Calculated properties

At the r2SCAN+SOC level, MnCuRbBr6 (space group C2, monoclinic) shows an orbital moments (spins along [−0.46 0 1], Cu) of 0.037 μB, an orbital moments (spins along [−0.46 0 1], Mn) of 0.034 μB, an orbital moments (spins along [201], Cu) of 0.022 μB and an orbital moments (spins along [201], Mn) of 0.023 μB.
At the DFT-r2SCAN level, MoCrK2N4 (space group P1, triclinic) shows an electrons per atom (filled shells, N 2p) of 4.1 and a band centre from the valence band top (filled shells, N 2p) of -3.88 eV.
At the DFT-r2SCAN level, Sr2Sb2O5 (space group Pnma, orthorhombic) shows an electrons per atom (filled shells, Sb 5s) of 1.4, a band centre from the valence band top (filled shells, Sb 5s) of -6.43 eV, an electrons per atom (filled shells, Sb 5p) of 1.7, a band centre from the valence band top (filled shells, Sb 5p) of -3.51 eV, an electrons per atom (filled shells, O 2p) of 5.1 and a band centre from the valence band top (filled shells, O 2p) of -2.64 eV.
At the DFT-HSE06 level, Tutton salt (NH4)2Be2NiF8·6H2O shows a sizes of the largest moments within atomic spheres (Ni) of 1.74 μB.
According to DFT-r2SCAN, YbTl3 (space group Pm-3m) has an electrons per atom (filled shells, Yb 5d) of 1.8, a band centre from the Fermi level (filled shells, Yb 5d) of -3.58 eV, an electrons per atom (filled shells, Yb 4f) of 13.8, a band centre from the Fermi level (filled shells, Yb 4f) of -0.45 eV, an electrons per atom (filled shells, Tl 6s) of 1.3 and a band centre from the Fermi level (filled shells, Tl 6s) of -6.26 eV.
At the r2SCAN+rVV10 level, Bi2AgBa2 (space group C2/m, monoclinic) shows a wavelength (dip in reflectance) of 390 nm and a reflectance (dip in reflectance) of 37 %.
According to r2SCAN+rVV10, Ag6IrCl12 (space group R-3) has an energy of formation of -0.67 eV per atom.
According to r2SCAN+SOC, HgCa2Rb3F9 (space group P-3m1, trigonal) has a valence spin splitting of 0.00 meV, a valence spin splitting coefficient α of 0.00 eV Å, a conduction spin splitting of 0.00 meV and a conduction spin splitting coefficient α of 0.00 eV Å.
At the r2SCAN+U level, chromium(II,III) fluoride (space group C2/c, monoclinic) shows an elastic constant (C11) of 77.4 GPa, an elastic constant (C12) of -8.3 GPa, an elastic constant (C13) of 52.6 GPa, an elastic constant (C22) of 151 GPa, an elastic constant (C23) of -18.5 GPa and an elastic constant (C33) of 186 GPa.
According to DFT-r2SCAN, GaPdIrZr (space group I-4m2, tetragonal) has an interband ε2 (0.5 eV) of 43, an interband ε2 (0.75 eV) of 35, an interband ε2 (1 eV) of 28, an interband ε2 (1.25 eV) of 29, an interband ε2 (1.5 eV) of 31 and an interband ε2 (2 eV) of 28.
At the DFT-r2SCAN level, the 155Gd Mössbauer spectrum of GdY2Mg3HgAl2 (space group Amm2) shows an isomer shift against a source in SmPd3 (Gd) of 0.40 mm/s, a quadrupole coupling (Gd) of -4.45 mm/s, a field gradient Vzz (Gd) of -10.1 ×10²¹ V/m² and a field gradient's asymmetry (Gd) of 0.82.
At the DFT-r2SCAN level, TmPtGa (space group Pnma) shows a plasma frequency of 4.30 eV, a rms Fermi velocity of 5.42 ×10⁵ m/s, a resistivity times mean free path of 15.2 ×10⁻¹⁶ Ω m², a lowest plasma frequency of 3.49 eV, a highest plasma frequency of 4.78 eV and a resistivity times mean free path along best axis of 12.0 ×10⁻¹⁶ Ω m².
According to r2SCAN shifted to the HSE06 gap, RbC2N3 (space group P21/c) has an onset of direct absorption at 1 per μm of 5.15 eV, a calculated onset above band gap of 0.21 eV, an onset of direct absorption at 10 per μm of 5.15 eV, a direct absorption at 589 nm of 0.00 per μm and an efficiency of an ideal solar cell 0.5 μm thick by direct absorption of 0.0 %.
According to r2SCAN+U, AmMnSbO6 (space group P-31c, trigonal) has an electrons per atom (filled shells, Mn 3d) of 4.8, a band centre from the valence band top (filled shells, Mn 3d) of -5.34 eV, an electrons per atom (filled shells, Am 6d) of 1.0, a band centre from the valence band top (filled shells, Am 6d) of -4.72 eV, an electrons per atom (filled shells, Am 5f) of 6.2 and a band centre from the valence band top (filled shells, Am 5f) of -0.83 eV.
At the DFT-r2SCAN level, PdIr2Ti (space group P4/mmm, tetragonal) shows a volume of 14.4 Å³ per atom.
According to r2SCAN shifted to the HSE06 gap, NpCaSr2N4 (space group Fmm2, orthorhombic) has a refractive index at long wavelengths of 2.52, an electronic permittivity of 6.37, a refractive index at 589 nm of 2.76, a birefringence at long wavelengths of 0.032, a birefringence at 589 nm of 0.194 and an onset of direct absorption at 1 per μm of 2.79 eV.